[r2SCAN] ordered In0.6Al0.1Ga0.3P0.2As0.8 in C2: enthalpy of formation = -0.4 eV atom⁻¹
[HSE06] YHfIr2 in Immm: theoretical Eg = 0.0 eV